According to r²SCAN, Hf$_2$TiN$_3$ (space group I4/mmm, no. 139) (anion: N) has a hydrolysis energy (forming NH$_3$) of -1.79 eV per H₂O. At the r²SCAN level, MgSnN2 (space group Pna21) (anion: N) shows a hydrolysis energy (forming NH$_3$) of -2.33 eV per H₂O.